| Crystal | Space group | Theory | Density [g/cm³] | Cohesive energy [eV/atom] | States at Fermi level [per eV per atom] |
|---|---|---|---|---|---|
| AcPd$_{2}$Al | Cmcm, No. 63 | r²SCAN | 8.04 | 4.55 | 0.46 |